Y2O3(111) (bixbyite, hydroxylated, bridging OH: 3.1 nm⁻²), surface O atom (bonded to 3 Y, and to Zn of the adsorbate; 0.2 Å below the adsorbate-free surface's top heavy atom) beside the adsorbed product of the step O-H* + ZnEt2 → O-ZnEt* + C2H6, coverage = 0.52/nm2
functional: r2SCAN+rVV10
remark: the product may have lower forms
minimum O–Y bond length: 2.30 Å
max. O-Y bond distance: 2.59 Å
surface–adsorbate O–Zn bond length: 1.91 Å

bixbyite indium oxide, N_O–Zn_In center, charge +1, spin 1/2, on the In site with 6 O at a mean 2.19 Å, about C1 symmetry, nucleus: In with 5 O at 2.16 to 2.20 Å and 1 N at 2.27 Å, 2.27 Å from the atom with the most spin
functional: DD-PBE0 on HSE06 geometries
¹¹⁵In nuclear quadrupole coupling constant: 127 MHz
N↑ − N↓ in the atom's Voronoi cell: -0.001 electrons